Simulation summary

According to DFT-r2SCAN, GaN (F-43m) (in shear on (111) along [1-10], other stresses relaxed) has a length of the most stretched Ga–N bond at 0% shear strain of 1.950 Å, a length of the most stretched Ga–N bond at 1.4% shear strain of 1.951 Å, a length of the most stretched Ga–N bond at 3.5% shear strain of 1.951 Å, a length of the most stretched Ga–N bond at 7% shear strain of 1.954 Å, a length of the most stretched Ga–N bond at 10.5% shear strain of 1.957 Å and a length of the most stretched Ga–N bond at 14% shear strain of 1.962 Å.